Calculated properties

Formula, Space group, Case, Functional, Remark, Result
gas-phase dissociation TiF3(NMe2) → TiF2(NMe2) + F, -, -, CCSD(T)//ωB97X-D3(BJ), not checked against measurements; some of this molecule's thresholds have a large triples correction, bond dissociation energy at 0 K 5.94 eV
ZnO, P63mc, "wurtzite structure, in biaxial tension in (0001), equal strains in the plane, free along its normal", DFT-r2SCAN, -, energy relative to the unstrained crystal at 6.5% in-plane biaxial strain 59.7 meV/atom; energy relative to the unstrained crystal at 7% in-plane biaxial strain 61.7 meV/atom; energy relative to the unstrained crystal at 8% in-plane biaxial strain 66.4 meV/atom